We ran DFT-r2SCAN on a Ga atom (neighbours O at 1.93, 1.97, 1.98 and 2.00 Å; H at 1.62 Å; nearest metal Ga at 2.99 Å; 1.62 Å from the defect) at an O vacancy with one H 3.2 Å away (charge -1; as H on metal; the missing O was bonded to 3 Ga; the metals nearest to the vacant site are Ga at 1.6 Å, In at 1.8 Å, Ga at 2.1 Å, Ga at 3.1 Å and Ga at 3.4 Å) in amorphous In-Ga oxide (In:Ga = 1:5) (remark: not checked against measurements; a learned potential made the glass; metals trap two of the electrons, and in HSE06 such forms are almost never as stable as charge +1; without the cell's charged background, about 0.2 eV higher per unit of positive charge; with the core hole its sign may differ) and found that its initial-state Ga 1s binding-energy shift (relative to its element's mean in the defect-free film) is 0.37 eV and its initial-state Ga 1s binding-energy shift (relative to the same atom without the defect) is 0.03 eV.
When a Ga atom (with a share of the trapped electrons; neighbours O at 1.84, 1.92 and 1.93 Å; nearest metal In at 2.60 Å; 3.58 Å from the defect) at interstitial H (charge -1; as a hydroxyl; nearest metals Ga at 2.4 Å, Ga at 2.5 Å, Ga at 2.6 Å, Ga at 2.6 Å and In at 2.8 Å) in non-crystalline In-Ga oxide of metal composition In:Ga = 1:2 is calculated with DFT-r2SCAN (remark: not checked against measurements; a learned potential made the glass; metals trap two of the electrons, and in HSE06 such forms are almost never as stable as charge +1; includes a lasting rearrangement of the glass; without the cell's charged background, about 0.2 eV higher per unit of positive charge; with the core hole its sign may differ), the initial-state Ga 1s binding-energy shift (relative to its element's mean in the defect-free film) is -0.07 eV and the initial-state Ga 1s binding-energy shift (relative to the same atom without the defect) is -0.22 eV.
When a Ga atom (bonded to 4 O; 3.38 Å from the defect) at an O vacancy holding two H (charge +2; as one H on metal and a hydroxyl; the missing O was bonded to 2 Ga and 1 Zn; nearest metals Ga at 1.8 Å, Ga at 2.1 Å, Zn at 2.5 Å, Ga at 2.9 Å and Ga at 3.1 Å) in non-crystalline Ga-Zn oxide of metal composition Ga:Zn = 5:1 is calculated with DFT-r2SCAN (remark: not checked against measurements; a learned potential made the glass; without the cell's charged background, about 0.2 eV higher per unit of positive charge; with the core hole its sign may differ), the initial-state Ga 1s binding-energy shift (relative to its element's mean in the defect-free film) is 0.80 eV and the initial-state Ga 1s binding-energy shift (relative to the same atom without the defect) is 0.45 eV.
When a Ga atom (bonded to 4 O; 2.85 Å from the defect) at interstitial H (charge -1; as H on metal; nearest metals In at 1.9 Å, Ga at 1.9 Å, Zn at 2.6 Å, Ga at 2.8 Å and Zn at 3.1 Å) in a-InGaZnO (In:Ga:Zn = 1:4:1) is calculated with DFT-r2SCAN (remark: not checked against measurements; a learned potential made the glass; usually not the lowest form at this charge; includes a lasting rearrangement of the glass; without the cell's charged background, about 0.2 eV higher per unit of positive charge; with the core hole its sign may differ), the initial-state Ga 1s binding-energy shift (relative to its element's mean in the defect-free film) is -0.04 eV and the initial-state Ga 1s binding-energy shift (relative to the same atom without the defect) is -0.02 eV.
When a Ga atom (with a share of the trapped electrons; neighbours O at 1.91, 1.94 and 1.95 Å; nearest metal Zn at 2.42 Å; 1.6 Å from the defect) at an O vacancy with one H 2.8 Å away (charge -1; as H on metal; the missing O was bonded to 1 Ga and 2 Zn; the metals nearest to the vacant site are Zn at 1.5 Å, Ga at 1.6 Å, Zn at 1.9 Å, Zn at 3.2 Å and Zn at 3.5 Å) in non-crystalline Ga-Zn oxide of metal composition Ga:Zn = 1:5 is calculated with DFT-r2SCAN (remark: not checked against measurements; a learned potential made the glass; metals trap two of the electrons, and in HSE06 such forms are almost never as stable as charge +1; without the cell's charged background, about 0.2 eV higher per unit of positive charge; with the core hole its sign may differ), the initial-state Ga 1s binding-energy shift (relative to its element's mean in the defect-free film) is 0.29 eV and the initial-state Ga 1s binding-energy shift (relative to the same atom without the defect) is 0.28 eV.
When a Ga atom (with a share of the trapped electrons; neighbours O at 1.83, 1.91 and 1.97 Å; nearest metal Zn at 2.34 Å; 4.07 Å from the defect) at interstitial H (charge -1; as a hydroxyl; nearest metals Zn at 2.2 Å, Zn at 2.3 Å, Zn at 2.4 Å, Zn at 2.5 Å and Zn at 2.8 Å) in non-crystalline Ga-Zn oxide of metal composition Ga:Zn = 1:1 is calculated with DFT-r2SCAN (remark: not checked against measurements; a learned potential made the glass; metals trap two of the electrons; includes a lasting rearrangement of the glass; without the cell's charged background, about 0.2 eV higher per unit of positive charge; with the core hole its sign may differ), the initial-state Ga 1s binding-energy shift (relative to its element's mean in the defect-free film) is -0.14 eV and the initial-state Ga 1s binding-energy shift (relative to the same atom without the defect) is -0.07 eV.
We ran DFT-r2SCAN on a Ga atom (bonded to 4 O; 3.45 Å from the defect) at an O vacancy holding two H (charge 0; as two H on metals; the missing O was bonded to 3 Ga; nearest metals Ga at 1.7 Å, Ga at 2.1 Å, Ga at 2.9 Å, Ga at 3.2 Å and Ga at 3.5 Å) in amorphous Ga2O3 (remark: not checked against measurements; a learned potential made the glass; with the core hole its sign may differ) and found that its initial-state Ga 1s binding-energy shift (relative to its element's mean in the defect-free film) is -0.16 eV and its initial-state Ga 1s binding-energy shift (relative to the same atom without the defect) is -0.18 eV.
We ran DFT-r2SCAN on a Ga atom (bonded to 4 O; 3.94 Å from the defect) at an O vacancy with one H 2.9 Å away (charge -1; as H on metal; the missing O was bonded to 2 In and 2 Ga; the metals nearest to the vacant site are Zn at 0.9 Å, In at 2.2 Å, In at 2.4 Å, Ga at 2.6 Å and Zn at 3.4 Å) in amorphous In-Ga-Zn oxide (In:Ga:Zn = 2:3:1) (remark: not checked against measurements; a learned potential made the glass; metals trap two of the electrons, and in HSE06 such forms are almost never as stable as charge +1; without the cell's charged background, about 0.2 eV higher per unit of positive charge; with the core hole its sign may differ) and found that its initial-state Ga 1s binding-energy shift (relative to its element's mean in the defect-free film) is 0.39 eV and its initial-state Ga 1s binding-energy shift (relative to the same atom without the defect) is 0.34 eV.
We ran DFT-r2SCAN on a Ga atom (bonded to 4 O; 3.05 Å from the defect) at an O vacancy (charge +2; the missing O was bonded to 3 In; nearest metals In at 2.0 Å, In at 2.3 Å, In at 2.4 Å, Ga at 3.1 Å and Ga at 3.4 Å) in a-InGaZnO (In:Ga:Zn = 3:2:1) (remark: not checked against measurements; a learned potential made the glass; without the cell's charged background, about 0.2 eV higher per unit of positive charge; with the core hole its sign may differ) and found that its initial-state Ga 1s binding-energy shift (relative to its element's mean in the defect-free film) is -0.25 eV and its initial-state Ga 1s binding-energy shift (relative to the same atom without the defect) is -0.28 eV.
We ran DFT-r2SCAN on a Ga atom (bonded to 4 O; 2.37 Å from the defect) at an O vacancy holding two H (charge +2; as one H on metal and a hydroxyl; the missing O was bonded to 2 Ga and 2 Zn; nearest metals Ga at 1.9 Å, Zn at 1.9 Å, Ga at 2.4 Å, Zn at 2.5 Å and Zn at 3.3 Å) in non-crystalline Ga-Zn oxide of metal composition Ga:Zn = 2:1 (remark: not checked against measurements; a learned potential made the glass; without the cell's charged background, about 0.2 eV higher per unit of positive charge; with the core hole its sign may differ) and found that its initial-state Ga 1s binding-energy shift (relative to its element's mean in the defect-free film) is 0.12 eV and its initial-state Ga 1s binding-energy shift (relative to the same atom without the defect) is 0.12 eV.
We ran DFT-r2SCAN on a Ga atom (bonded to 4 O; 3.89 Å from the defect) at interstitial H (charge -1; as H on metal; nearest metals Zn at 1.7 Å, Zn at 1.8 Å, Zn at 1.9 Å, Zn at 2.6 Å and Zn at 3.3 Å) in amorphous Ga-Zn oxide (Ga:Zn = 1:2) (remark: not checked against measurements; a learned potential made the glass; usually not the lowest form at this charge; without the cell's charged background, about 0.2 eV higher per unit of positive charge; with the core hole its sign may differ) and found that its initial-state Ga 1s binding-energy shift (relative to its element's mean in the defect-free film) is 0.26 eV and its initial-state Ga 1s binding-energy shift (relative to the same atom without the defect) is -0.17 eV.
We ran DFT-r2SCAN on a Ga atom (bonded to 5 O; 3.23 Å from the defect) at interstitial H (charge -1; as a hydroxyl; nearest metals Ga at 2.4 Å, Ga at 2.4 Å, Zn at 2.6 Å, Ga at 3.2 Å and Ga at 3.3 Å) in amorphous InGaZnO4 quenched at 3 K/ps (remark: not checked against measurements; a learned potential made the glass; it may ionize in a larger cell; metals trap two of the electrons, and in HSE06 such forms are almost never as stable as charge +1; without the cell's charged background, about 0.2 eV higher per unit of positive charge; with the core hole its sign may differ) and found that its initial-state Ga 1s binding-energy shift (relative to its element's mean in the defect-free film) is -0.14 eV and its initial-state Ga 1s binding-energy shift (relative to the same atom without the defect) is 0.12 eV.
We ran DFT-r2SCAN on a Ga atom (bonded to 4 O; 3.67 Å from the defect) at interstitial H (charge -1; as a hydroxyl; nearest metals Ga at 2.6 Å, In at 2.7 Å, In at 2.9 Å, In at 2.9 Å and Ga at 2.9 Å) in amorphous In-Ga oxide (In:Ga = 1:1) (remark: not checked against measurements; a learned potential made the glass; metals trap two of the electrons, and in HSE06 such forms are almost never as stable as charge +1; without the cell's charged background, about 0.2 eV higher per unit of positive charge; with the core hole its sign may differ) and found that its initial-state Ga 1s binding-energy shift (relative to its element's mean in the defect-free film) is 0.00 eV and its initial-state Ga 1s binding-energy shift (relative to the same atom without the defect) is -0.02 eV.
When a Ga atom (bonded to 5 O; 3.81 Å from the defect) at an O vacancy with one H 3.7 Å away (charge -1; as H on metal; the missing O was bonded to 1 In, 1 Ga and 1 Zn; the metals nearest to the vacant site are In at 2.2 Å, In at 2.6 Å, Ga at 3.3 Å, Zn at 3.6 Å and Ga at 3.8 Å) in amorphous In-Ga-Zn oxide (In:Ga:Zn = 2:1:1) is calculated with DFT-r2SCAN (remark: not checked against measurements; a learned potential made the glass; it may ionize in a larger cell; metals trap two of the electrons, and in HSE06 such forms are almost never as stable as charge +1; includes a lasting rearrangement of the glass; without the cell's charged background, about 0.2 eV higher per unit of positive charge; with the core hole its sign may differ), the initial-state Ga 1s binding-energy shift (relative to its element's mean in the defect-free film) is -0.18 eV and the initial-state Ga 1s binding-energy shift (relative to the same atom without the defect) is -0.01 eV.
When a Ga atom (bonded to 4 O and 1 H; to 4 O without the defect; 1.74 Å from the defect) at an O vacancy with one H 3.9 Å away (charge -1; as H on metal; the missing O was bonded to 2 Ga and 1 Zn; the metals nearest to the vacant site are Ga at 1.3 Å, Ga at 2.1 Å, In at 2.1 Å, Ga at 3.3 Å and Ga at 3.4 Å) in a-InGaZnO (In:Ga:Zn = 1:2:1) is calculated with DFT-r2SCAN (remark: not checked against measurements; a learned potential made the glass; metals trap two of the electrons, and in HSE06 such forms are almost never as stable as charge +1; without the cell's charged background, about 0.2 eV higher per unit of positive charge; with the core hole its sign may differ), the initial-state Ga 1s binding-energy shift (relative to its element's mean in the defect-free film) is 0.14 eV and the initial-state Ga 1s binding-energy shift (relative to the same atom without the defect) is 0.24 eV.
We ran DFT-r2SCAN on a Ga atom (neighbours O at 1.88, 1.94, 1.98 and 2.04 Å; H at 1.67 Å; nearest metal In at 3.17 Å; 1.67 Å from the defect) at an O vacancy holding one H (charge -1; as H on metal; the missing O was bonded to 3 In and 1 Ga; nearest metals In at 1.9 Å, Ga at 2.1 Å, In at 2.1 Å, In at 2.6 Å and In at 3.3 Å) in amorphous In-Ga oxide (In:Ga = 2:1) (remark: not checked against measurements; a learned potential made the glass; the structure isn't a minimum in HSE06; it may ionize in a larger cell; metals trap two of the electrons, and in HSE06 such forms are almost never as stable as charge +1; without the cell's charged background, about 0.2 eV higher per unit of positive charge; with the core hole its sign may differ) and found that its initial-state Ga 1s binding-energy shift (relative to its element's mean in the defect-free film) is 0.20 eV and its initial-state Ga 1s binding-energy shift (relative to the same atom without the defect) is -0.06 eV.